Simulation summary

According to PBEsol, tetragonal GaAl2P2Sb (space group I-4m2) has an electron band mass of 0.36 m_e. At the LDA level, HgZnS2 (space group P3m1) shows an electron band mass of 0.07 m_e. At the r²SCAN+rVV10 level, trigonal Sn2Sb2Te5 (space group P-3m1) shows an electron band mass of 0.09 m_e. According to PBEsol, tetragonal MgCdZn2S4 (space group I-42m) has an electron band mass of 0.18 m_e. At the SCAN+rVV10 level, triclinic HgI2Cl (space group P1) shows an electron band mass of 0.77 m_e. According to PBEsol, orthorhombic BaScAgTe3 (space group Cmcm) (remark: doubtful: the gap is so narrow that the bands may be inverted) has an electron band mass of 0.65 m_e. According to PBEsol, monoclinic KPS (space group P21/m) (remark: doubtful: the gap is so narrow that the bands may be inverted) has an electron band mass of 0.35 m_e. According to PBEsol+D3, monoclinic In3Al4SbAs6 (space group Cm) (remark: doubtful: the gap is so narrow that the bands may be inverted) has an electron band mass of 0.05 m_e. According to PBEsol, tetragonal TiSi3C4 (space group P-4m2) has an electron band mass of 0.37 m_e. At the PBEsol level, orthorhombic ZnSiPSb (space group I212121) shows an electron band mass of 0.14 m_e. At the AM05 level, monoclinic Cd2Hg4SeS5 (space group Cm) (remark: doubtful: the gap is so narrow that the bands may be inverted) shows an electron band mass of 0.03 m_e. According to r²SCAN, Sr2SF2 (space group P-3m1) has an electron band mass of 0.53 m_e. At the TASK level, rhombohedral Pb2CdSn2S5 (space group R-3m) shows an electron band mass of 0.35 m_e. According to r²SCAN+D3(BJ), trigonal InGa2AlSb4 (space group P3m1) (remark: doubtful: the gap is so narrow that the bands may be inverted) has an electron band mass of 0.08 m_e. According to PBEsol, Na2Ga2S2TeSe (space group Pm) has an electron band mass of 0.67 m_e. According to HSE06+D3(BJ), Ca2ICl3 (space group Cm) (remark: doubtful) has an electron band mass of 1.07 m_e. At the LDA level, tetragonal LuInP2O8 (space group I-4m2) shows an electron band mass of 0.50 m_e. According to WC, Y2Ag2TeSe3 (space group Cm) has an electron band mass of 0.31 m_e. At the r²SCAN level, monoclinic MgAu2SiSSe3 (space group Cm) shows an electron band mass of 0.24 m_e. At the r²SCAN level, orthorhombic Ga5P2Sb3 (space group Imm2) shows an electron band mass of 0.07 m_e. At the GLLB-SC level, trigonal Sr2SnSe3 (space group P-3m1) shows an electron band mass of 0.30 m_e. According to PBEsol, cubic InB3N4 (space group P-43m) has an electron band mass of 0.93 m_e. According to GAM, cubic Ba2MgSeO6 (space group Fm-3m) has an electron band mass of 0.27 m_e. According to HISS+SOC, PbZn3Te4 (space group P-43m) has an electron band mass of 0.17 m_e. According to optPBE-vdW, Pb5STe4 (space group C2/m) (remark: doubtful) has an electron band mass of 0.14 m_e. At the TASK level, monoclinic Rb2BaThS4 (space group P2/m) shows an electron band mass of 1.19 m_e. At the rVV10 level, triclinic Au4S4I3Br (space group P1) (remark: doubtful: it relaxed to a cell whose proportions differ from the given one's by over 8%) shows an electron band mass of 0.53 m_e. At the HSE06 level, tetragonal CuAlF4 (space group I-4) (remark: doubtful: it relaxed to a cell whose proportions differ from the given one's by over 8%) shows an electron band mass of 0.72 m_e. According to optB88-vdW, In3Al2P2As3 (space group R3m) has an electron band mass of 0.03 m_e. According to r²SCAN, cubic Mg4Te3S (space group P-43m) has an electron band mass of 0.25 m_e. At the r²SCAN+D3(BJ) level, orthorhombic Mg2CdZnSe4 (space group Amm2) shows an electron band mass of 0.17 m_e. At the PBEsol level, tetragonal CsRbAu2 (space group P4/mmm) shows an electron band mass of 0.22 m_e.